Computed values

- clean monoclinic HfO2(001) surface, intact adsorbed Mo(CO)6, surface coverage 0.95 nm⁻²: r²SCAN on r²SCAN+rVV10 geometries (remark: the surface is metastable, as it has a lower form; a bond of the surface opens) adsorbate-induced vacuum level shift relative to the adsorbate-free surface 0.44 eV
- pristine (10-10)-oriented slab of wurtzite-phase ZnO, adsorbed product of the step ZrCp(NMe2)3 → Zr(C5H5)(NMe2)2* + NMe2*, surface coverage 0.75 nm⁻²: r²SCAN on r²SCAN+rVV10 geometries (remark: the product may have lower forms) adsorbate-induced vacuum level shift relative to the adsorbate-free surface -1.02 eV
- α-cristobalite SiO2(101) with 4.9 single silanols per nm², intact adsorbed Ni(acac)2, coverage 0.61 per nm²: r²SCAN on r²SCAN+rVV10 geometries adsorbate-induced vacuum level shift relative to the adsorbate-free surface -0.77 eV